r²SCAN run on Mo4Ru5Al (P4/mmm) finished: volume = 14.4 Å³ per atom
GGA-PBEsol run on TiRu5Al4 (P4/mmm), at 5 GPa finished: density of states within about 0.2 eV of the Fermi level = 0.737 states/eV per atom
optB88-vdW run on Tl2BaPtO4 (I-4m2) (remark: doubtful: a missing or small moment may come from starting with too little spin, or none) finished: density of states within about 0.2 eV of the Fermi level = 1.243 states/eV per atom
GGA-PBEsol run on SrLaGa8 (C2/m), +1% biaxial strain in the (001) plane finished: volume = 20.7 Å³ per atom
GW (G₀W₀@PBEsol) run on Zn4SiGe3O12 (Cm), +2% biaxial strain in the (010) plane finished: calculated smallest direct gap = 5.317 eV
LDA run on AlB2-type niobium diboride (P6/mmm), +6.75% shear strain between [1-100] and [11-20] finished: density of states within about 0.2 eV of the Fermi level = 0.344 states/eV per atom, mean Fermi velocity = 8.032 10⁵ m/s
r²SCAN run on Rb2In2PbSn (P4mm) finished: refractive index at 193 nm = 0.425, extinction coefficient at 193 nm = 1.425
PET-OMat-S (machine-learned potential) run on Ir3Al3Si (R-3m) finished: lowest optical phonon at the zone centre (negative if imaginary) = -67.69 cm⁻¹
vdW-DF-cx run on Y3Cu4Ge4 (Immm) finished: calculated band gap = 0.00 eV
rVV10 run on C9H3BCl4F2N2 (P-1), at 3 GPa (remark: doubtful) finished: hole mass (harmonic mean over directions) = 2.068 m_e
BEEF-vdW run on V2TeSe6 (P-31m) finished: net moment = 0.23 μB per atom
r²SCAN run on V3Al2C2N3 (R3m), -1% biaxial strain in the (10-10) plane finished: lattice constant c = 35.59 Å, density = 5.292 g/cm³, mean distance to the nearest neighbour = 2.019 Å, shortest distance from C to its first shell of neighbours = 2.008 Å, longest distance from C to its first shell of neighbours = 2.068 Å, strain normal to the (10-10) plane = 0.549 %